Task: estimate the a mean-field microkinetic model on rev-vdW-DF2 (worse than guessing on published processes) result for thermal atomic layer deposition of Ru on Ru(10-15) using Ru(EtCp)2 and H2 (doses: 10 Pa for 2 s then 100 Pa for 10 s, with 5 s purges) (remark: this model missed its lab check; every site acts as a step edge in the model; the precursor already loosens a ligand as it lands; the model has no sink for the precursor's carbon, so any that stays limits growth; no growth of Ru, with solid C favoured; that may be false, as this functional puts deposition too far uphill).
Answer: net Ru GPC at 200 °C 0.00 atoms/nm², net Ru GPC at 300 °C 0.019 atoms/nm² and net Ru GPC at 400 °C 0.066 atoms/nm²

Task: estimate the a mean-field microkinetic model on r2SCAN+rVV10//rev-vdW-DF2 (worse than guessing on published processes) result for thermal ALD of RuSi on Ru/Si-terminated CsCl-type RuSi(110) from Ru(acac)2(CO)2, then SiH2I2 (doses: 10 Pa for 2 s then 100 Pa for 10 s, with 5 s purges, acac: acetylacetonate) (remark: this model missed its lab check; the model has no sink for the precursor's carbon, so any that stays limits growth; saturation is unsure, as dense layers rebuild the surface; no growth of RuSi, with solid SiO2 favoured; that may be false, as this functional puts deposition too far uphill; not yet steady).
Answer: net Ru GPC at 300 °C 0.00 atoms/nm², net Si GPC at 300 °C 0.00 atoms/nm², net Ru GPC at 400 °C 0.0065 atoms/nm² and net Si GPC at 400 °C 0.0098 atoms/nm²